r2SCAN molecular dynamics run on initially bare amorphous HfO2, then modified (O replaced by 2 F: 10.0 per nm²), recoil ejection of HfF from the surface, kick along the outward normal to the group HfF as a whole with ligands that it shared with its neighbours, which has 3 Hf-O, 2 Hf-F and 1 F-Hf bonds to the surface and whose Hf lies 3.39 Å below the highest atom, 1.19 nm² cell at 0 K (remark: not checked against measurements; a learned potential made the glass) finished: outward kinetic energy left to the HfF3O once it has escaped (estimated after a recoil of 20.75 eV) = 2.56 eV, outward kinetic energy left to the HfF3O once it has escaped (estimated after a recoil of 29.2 eV) = 9.11 eV
DFT (LDA) run on polar Pca2₁ phase of HfO2 with 6.25 cat.% Ba and compensating vacancies on 3.12% of O sites, (001) film at -2% biaxial strain, one quasi-random Hf30Ba2O62 cell, single domain, axis 1 the long one and 3 along the polarization as counted from fluorite (remark: not checked against measurements) finished: elastic constant C11 = 430 GPa, elastic constant C22 = 342 GPa, elastic constant C33 = 373 GPa, elastic constant C23 = 132 GPa, elastic constant C13 = 142 GPa, elastic constant C12 = 185 GPa
optB88-vdW on rev-vdW-DF2 geometries run on unmodified copper (110), ordered monolayer of the phosphonic acid C10H6F17O3P (R-PO(OH)2 → RPO3H* + ½ H2, R = 1H,1H,2H,2H-perfluorodecyl) (remark: this kind of calculation missed its lab check) finished: packing density with the lowest energy per molecule (out of 2.79, 3.19 and 3.72) = 3.72 molecules/nm²
DD-r2SCAN run on beta-silicon carbide, point defect Zn_{Si}, net spin 2 μB at charge 0 and 1 μB at charge -1 finished: transition level above valence band (0/-1) = 0.95 eV, transition level below conduction band (0/-1) = 1.65 eV
optB86b-vdW on r2SCAN geometries run on orthorhombic TiSi (titanium monosilicide) [Pnma], point defect Ta_{Ti}, rich limits set by the pure elements or spontaneous vacancies, ignoring other compounds (remark: not checked against measurements) finished: solution energy (Ti-rich, Ta from bulk Ta) = 0.55 eV, solution energy (Si-rich, Ta from bulk Ta) = -1.00 eV
LAK with a full core hole on r2SCAN geometries run on amorphous indium gallium zinc oxide with an atomic ratio of In:Ga:Zn = 1:4:1, O atom (neighbours Ga at 1.90 Å (which has 4 O), Ga at 1.93 Å (5 O), Ga at 2.01 Å (5 O), Zn at 2.05 Å (4 O); 2.34 Å from the defect) at an O vacancy (charge 0; the missing O was bonded to 1 In, 1 Ga and 2 Zn; nearest metals Zn at 1.7 Å, In at 1.7 Å, Zn at 1.8 Å, Ga at 2.4 Å and Ga at 3.6 Å), 1 eV broadening, energy scale calibrated to ZnO's measured peak (remark: not checked against measurements; a learned potential made the glass) finished: peak cross-section of the O K-edge absorption (1st of 3 peaks) = 1.48 Mb, peak cross-section of the O K-edge absorption (2nd of 3 peaks) = 0.53 Mb, peak cross-section of the O K-edge absorption (3rd of 3 peaks) = 0.55 Mb
ωB97M-V/SMD//B3LYP-D4 run on Si-H bond oxidation by ClO⁻ in water (Si cluster model Si(SiH3)2(OH)-H), 3 further explicit waters, etchant at 1 mol/L, multistep oxidation (remark: this method missed its lab check; only the oxidant's O transfer was searched, and its Cl transfer may be much faster) finished: Gibbs energy barrier at 25 °C (largest rise from the reactants or any minimum reached first) = 70.9 kJ/mol, log10 of the Eyring rate per bond in s⁻¹ (25 °C, 1 mol/L of etchant) = 0.4, log10 of the second-order Eyring rate constant per bond in L mol⁻¹ s⁻¹ (25 °C, dilute limit) = 0.4
HSE06-D3(BJ)//r2SCAN+rVV10 run on β-Si3N4(0001) surface with 6.0 NH2/nm² and 6.0 NH/nm², reaction N-H* + Al(NMe2)3 → N-Al(NMe2)2* + HNMe2 (first ligand exchange), 1.50 nm² cell finished: lowest unoccupied level of the slab (after the step, with any gaseous product gone, relative to vacuum) = -0.80 eV
LDA on PBEsol geometries run on W [Im-3m], randomly placed Ni atoms on W sites, 12.0 per 100 lattice sites finished: density of states at the Fermi level = 0.69 states/(eV atom)
PBEsol on HSE06 geometries run on GaN (gallium nitride), Mn_{Ga}-F_{N} complex, charge +1, spin 5/2, about Cs symmetry finished: net spin on all the F atoms = 0.08 electrons, net spin on all the Ga atoms = 0.15 electrons, net spin on all the Mn atoms = 4.38 electrons, net spin on all the N atoms = 0.39 electrons
DFT-r2SCAN run on amorphous indium gallium zinc oxide with an atomic ratio of In:Ga:Zn = 5:1:3, O atom (bonded to 2 In and 2 Zn; 3.49 Å from the defect) at an O vacancy holding one H (charge -1; as H on metal; the missing O was bonded to 4 In; nearest metals In at 1.8 Å, In at 1.9 Å, In at 2.1 Å, In at 2.8 Å and Ga at 3.7 Å) (remark: such values missed their lab check; a learned potential made the glass; it may ionize in a larger cell; metals trap two of the electrons, and in HSE06 such forms are almost never as stable as charge +1) finished: quadrupole coupling C_Q of ¹⁷O = -1.30 MHz, field-gradient asymmetry η = 0.34
r2SCAN on r2SCAN+rVV10 geometries run on α-cristobalite SiO2(101) with 4.9 single silanols per nm², intact adsorbed SiMe(OMe)3, coverage 0.61 per nm² finished: shift of the vacuum level by the adsorbate (relative to the adsorbate-free surface) = -0.89 eV